Calculated properties

compound  case  method  remark  transition level below conduction band (+1/-1) [eV]
N on O's site in amorphous InGaZnO4 (cooled at 3 K/ps)  at an O site originally bonded to Zn at 1.98 Å, In at 2.15 Å, In at 2.17 Å, In at 2.19 Å  r2SCAN  a learned potential made the glass; not checked against measurements, and a related check on crystals missed; the RPA puts such levels lower in energy; one site in one model  0.74